Computed values

HSE06-D3(BJ)//r²SCAN+rVV10 predicts that the reaction C4H9S* → C4H8 + S* + H* at a full inhibitor layer of butanethiol (bound by BuSH + NH2* → C4H9S* + NH3; 3.8 per nm²) on amine-functionalized monoclinic HfO$_{2}$(001) bearing 3.8 bridging NH$_{2}$ and 3.8 bridging OH groups per square nanometer (1.06 nm² cell) (remark: r2SCAN+rVV10 missed its lab check on layers' densities and losses; a higher saddle may lie on the way; other bonds change too; the slab has a lower form) has an activation energy E$_{a}$ of 3.14 eV.
transition-state theory on rev-vdW-DF2//r²SCAN+rVV10 predicts that the reaction Ni(dmap)2 → Ni(dmap)* + dmap* (Ni(dmap)2 = bis(1-dimethylamino-2-propoxo)nickel) on clean ruthenium (0001) surface (1.57 nm² cell, gas at 10 Pa) (remark: this method missed its lab check on sticking probabilities; its electronic state is in doubt; the adsorbed molecule has a nearly broken bond; the saddle may be that of another motion) has a log10 of the net rate per site in s⁻¹ at 150 °C, ignoring competing reactions of 4.2, a log10 of the net rate per site in s⁻¹ at 250 °C, ignoring competing reactions of 4.2, a log10 of the net rate per site in s⁻¹ at 350 °C, ignoring competing reactions of 4.1 and a log10 of the net rate per site in s⁻¹ at 450 °C, ignoring competing reactions of 4.1.